Calculated properties

With harmonic transition-state theory on optB88-vdW//rev-vdW-DF2, we obtain for the reaction CH2C(C)NH2* → CHC(C)NH2* + H* on Co(0001) (remark: the same calculation in rev-vdW-DF2 missed its lab check on barriers) a decadic logarithm of the forward rate coefficient in s⁻¹ at 200 °C of 8.7, a decadic logarithm of the forward rate coefficient in s⁻¹ at 300 °C of 9.5, a decadic logarithm of the forward rate coefficient in s⁻¹ at 400 °C of 10.1 and a log10 of the reverse rate constant in s⁻¹ at 300 °C, per site at unit coverages of 7.9.

Calculations on the reaction CH2CCHC* + O* → CHCCHC* + OH* on Ru(0001) with harmonic transition-state theory on rev-vdW-DF2 (remark: this method missed its lab check on barriers) yield a common logarithm of the rate constant of the forward reaction in s⁻¹ per site, at 200 °C and unit coverages of -1.7, a common logarithm of the rate constant of the forward reaction in s⁻¹ per site, at 300 °C and unit coverages of 0.9, a common logarithm of the rate constant of the forward reaction in s⁻¹ per site, at 400 °C and unit coverages of 2.8 and a log10 of the reverse rate constant in s⁻¹ at 300 °C, per site at unit coverages of 4.1.

Calculations on the reaction BH3* → BH2* + H* on Mo(110) precovered with 10.7 O per nm² (1.12 nm² cell) with harmonic transition-state theory on RPBE//rev-vdW-DF2 (remark: the layer has a lower arrangement that the search missed; the barrier may be far too high, as the path may not begin at the reactant's lowest pose; the layer rearranges into a higher form than its reference, and a lower one may exist; the barrier may be too low, as DFT didn't follow the whole path) yield a decadic logarithm of the forward rate coefficient in s⁻¹ at 200 °C of 3.2, a decadic logarithm of the forward rate coefficient in s⁻¹ at 300 °C of 4.9 and a decadic logarithm of the forward rate coefficient in s⁻¹ at 400 °C of 6.2.

With harmonic transition-state theory on rev-vdW-DF2, we obtain for the reaction PFO* → PF* + O* on Rh(111) (remark: this method missed its lab check on barriers) a decadic logarithm of the forward rate coefficient in s⁻¹ at 200 °C of -0.7, a decadic logarithm of the forward rate coefficient in s⁻¹ at 300 °C of 1.7, a decadic logarithm of the forward rate coefficient in s⁻¹ at 400 °C of 3.4 and a log10 of the reverse rate constant in s⁻¹ at 300 °C, per site at unit coverages of 2.1.

Calculations on the splitting of adsorbed O2 into 2 adsorbed oxygen atoms on the iridium (111) surface carrying 2.9 PF3 species per square nanometer (slab area 1.03 × 10⁻¹⁴ cm² per cell) with harmonic transition-state theory on rev-vdW-DF2 (remark: this method missed its lab check on clean surfaces' barriers) yield a decadic logarithm of the forward rate coefficient in s⁻¹ at 200 °C of 11.8, a decadic logarithm of the forward rate coefficient in s⁻¹ at 300 °C of 12.0, a decadic logarithm of the forward rate coefficient in s⁻¹ at 400 °C of 12.2 and a log10 of the reverse rate constant in s⁻¹ at 300 °C, per site at unit coverages of -7.4.

With harmonic transition-state theory on r2SCAN+rVV10//rev-vdW-DF2, we obtain for CH3CH2CH2CH3* → CH3CH2CH2CH2* + H* on C49 TiSi2(021) (Si-terminated, a < c < b setting) (remark: the same calculation in rev-vdW-DF2 missed its lab check on barriers) a decadic logarithm of the forward rate coefficient in s⁻¹ at 200 °C of -4.8, a decadic logarithm of the forward rate coefficient in s⁻¹ at 300 °C of -2.1, a decadic logarithm of the forward rate coefficient in s⁻¹ at 400 °C of -0.1, a log10 of the reverse rate constant in s⁻¹ at 300 °C, per site at unit coverages of -7.2 and a log10 of the reaction probability per gas-surface collision at 300 °C of -14.7.

With harmonic transition-state theory on RPBE//rev-vdW-DF2, we obtain for the decomposition step of surface-bound cyclic C(CH2CH3)CH2CH2CH2CH2 to cyclic C(CH2CH3)CH2CH2CH2CH plus adsorbed H on Ni/Si-terminated NiSi(111) a decadic logarithm of the forward rate coefficient in s⁻¹ at 200 °C of -1.4, a decadic logarithm of the forward rate coefficient in s⁻¹ at 300 °C of 1.1, a decadic logarithm of the forward rate coefficient in s⁻¹ at 400 °C of 2.8 and a log10 of the reverse rate constant in s⁻¹ at 300 °C, per site at unit coverages of -0.9.

Calculations on the WF2* + H* -> WF* + HF* step on the Si-terminated tetragonal WSi2(112) slab with harmonic transition-state theory on RPBE//rev-vdW-DF2 (remark: the saddle is only one stage's, and another may be higher; DFT didn't follow the whole path) yield a common logarithm of the rate constant of the forward reaction in s⁻¹ per site, at 200 °C and unit coverages of -0.2, a common logarithm of the rate constant of the forward reaction in s⁻¹ per site, at 300 °C and unit coverages of 2.1, a common logarithm of the rate constant of the forward reaction in s⁻¹ per site, at 400 °C and unit coverages of 3.7 and a log10 of the reverse rate constant in s⁻¹ at 300 °C, per site at unit coverages of 6.7.

Calculations on the reaction Ti(N(CH3)2)4* + H* → Ti(N(CH3)2)3* + HN(CH3)2* on Al-terminated Al3Ti(110) with harmonic transition-state theory on RPBE//rev-vdW-DF2 (remark: only an estimate, as no saddle converged) yield a common logarithm of the rate constant of the forward reaction in s⁻¹ per site, at 200 °C and unit coverages of 6.9, a common logarithm of the rate constant of the forward reaction in s⁻¹ per site, at 300 °C and unit coverages of 8.2, a common logarithm of the rate constant of the forward reaction in s⁻¹ per site, at 400 °C and unit coverages of 9.0 and a log10 of the reverse rate constant in s⁻¹ at 300 °C, per site at unit coverages of -5.8.

With harmonic transition-state theory on rev-vdW-DF2, we obtain for N2* → 2 N* on Co/Si-terminated CoSi(100) (remark: this method missed its lab check on barriers) a decadic logarithm of the forward rate coefficient in s⁻¹ at 200 °C of -15.5, a decadic logarithm of the forward rate coefficient in s⁻¹ at 300 °C of -10.8, a decadic logarithm of the forward rate coefficient in s⁻¹ at 400 °C of -7.4, a log10 of the reverse rate constant in s⁻¹ at 300 °C, per site at unit coverages of -2.2 and a log10 of the reaction probability per gas-surface collision at 300 °C of -17.9.

With harmonic transition-state theory on RPBE//rev-vdW-DF2, we obtain for dissociation of adsorbed CH3CHC into CH2CHC* and H* on Al-terminated Al3Ta(110) a decadic logarithm of the forward rate coefficient in s⁻¹ at 200 °C of -1.0, a decadic logarithm of the forward rate coefficient in s⁻¹ at 300 °C of 1.4, a decadic logarithm of the forward rate coefficient in s⁻¹ at 400 °C of 3.2 and a log10 of the reverse rate constant in s⁻¹ at 300 °C, per site at unit coverages of 7.9.

Calculations on the reaction SiOH* → OH* + Si* on Mo/Si-terminated tetragonal MoSi2(110) with harmonic transition-state theory on RPBE//rev-vdW-DF2 (remark: the barrier may be too low, as DFT didn't follow the whole path) yield a decadic logarithm of the forward rate coefficient in s⁻¹ at 200 °C of 2.8, a decadic logarithm of the forward rate coefficient in s⁻¹ at 300 °C of 4.5, a decadic logarithm of the forward rate coefficient in s⁻¹ at 400 °C of 5.7 and a log10 of the reverse rate constant in s⁻¹ at 300 °C, per site at unit coverages of 7.4.